DFT results

compound & space group & case & functional & remark & result \\
\hline
CrSbF6 & #148 & +3% shear strain between [1-100] and [0001] & DD-r2SCANH & - & largest spin moment on one atom 2.614 μB \\
SnMnNa2I6 & #146 & - & rSCAN & - & largest spin moment on one atom 4.485 μB \\
MnCN2 & #166 & - & WC & - & largest spin moment on one atom 4.417 μB \\
Ga3GdO6 & #146 & - & PBEsol+U & - & largest spin moment on one atom 6.850 μB \\
EuPo & Fm-3m & - & DFT-HSE06 & - & largest spin moment on one atom 6.997 μB \\
SnEuSeTe & #166 & - & DFT-HSE06 & - & largest spin moment on one atom 6.938 μB \\
AlRuCl6 & #166 & -2% uniaxial strain along [0001] & rVV10 & not the ground state & largest spin moment on one atom 0.732 μB; energy relative to the unstrained cell 2.291 meV/atom; uniaxial stress, positive in tension -1.202 GPa \\
VRb2Cl3F & #71 & +2.4% uniaxial strain along [001], other dimensions held & PBE0-1/3 & not the ground state & largest spin moment on one atom 2.697 μB \\
In2Co6CN & #225 & - & HSE12s & - & largest spin moment on one atom 1.595 μB \\
CuSiO3 & #51 & - & DFT (LDA) & not the ground state & largest spin moment on one atom 0.640 μB \\
AgCuS4O10 & #2 & on the lattice of CuAgSe4O10 & HLE16 & - & largest spin moment on one atom 0.005 μB \\
VTaHf2S4Se4 & #12 & - & HSE06+D3(BJ) & - & largest spin moment on one atom 1.836 μB \\